Simulation summary

| Crystal | Symmetry | Functional | 3d-projected electron count per Sc site in the occupied bands | Sc 3d-band center vs. EF (occupied states) [eV] | 5s-projected electron count per In site in the occupied bands | In 5s-band center vs. EF (occupied states) [eV] | 5p-projected electron count per In site in the occupied bands | In 5p-band center vs. EF (occupied states) [eV] |
|---|---|---|---|---|---|---|---|---|
| ScMg14In | P4/mmm | r2SCAN | 2.3 | -0.91 | 1.8 | -5.52 | 3.5 | -2.72 |